c-BAs, P_B defect, charge state +2, free-carrier scattering neglected / r2SCAN + T-matrix and Boltzmann transport (remark: this method missed its lab check on dopants that give free carriers) / lattice thermal conductivity at 300 K (1e17 defects/cm³) 1440 W/(m K) / lattice thermal conductivity at 300 K (1e18 defects/cm³) 1320 W/(m K) / lattice thermal conductivity at 300 K (1e19 defects/cm³) 824 W/(m K) / lattice thermal conductivity at 300 K (1e20 defects/cm³) 290 W/(m K) / lattice thermal conductivity at 300 K (1e21 defects/cm³) 103 W/(m K)
amorphous phase of InGaZnO4 (270 K/ps quench), O atom (bonded to 1 In and 2 Ga; 2.58 Å from the defect) at an O vacancy (charge 0; the missing O was bonded to 1 In, 2 Ga and 1 Zn; nearest metals Ga at 1.5 Å, Zn at 1.7 Å, Ga at 2.4 Å, In at 2.5 Å and In at 3.5 Å) / LAK on r2SCAN geometries (remark: such values missed their lab check; a learned potential made the glass) / quadrupole coupling C_Q of ¹⁷O 4.98 MHz
amorphous SiO2 with a surface OH density of 4.1 nm⁻², Hf atom (in HfI2; bonded to 2 I, and to 2 O of the surface) of the adsorbed product of the step O-H* + O-HfI3* → (O)2HfI2* + HI (earlier: HfI4 binds at O-H and loses I as HI), adsorbate coverage of 0.69 per nm² / r2SCAN on r2SCAN+rVV10 geometries (remark: one small patch, and a learned potential made the glass; the surface is metastable, as it has a lower form; the product may have lower forms) / Bader charge of Hf (ground state) 2.32 e / Bader charge of Hf (with the core hole, counting its charge) 2.26 e / adsorbate's gain of Bader electrons with the core hole (which overstates the charge transfer) 0.37
diamond cubic Si, Co_Si defect, neutral charge state, 1 unpaired electron, defect concentration 1 × 10²⁰ cm⁻³ / r2SCAN + T-matrix and Boltzmann transport (remark: this method missed its lab check; leaves out scattering by the defect's spin or reorientation; rough, as its electronic state depends on the k-points) / reduction of the lattice thermal conductivity at 300 K 74 % / added thermal resistivity at 300 K 17 m K/kW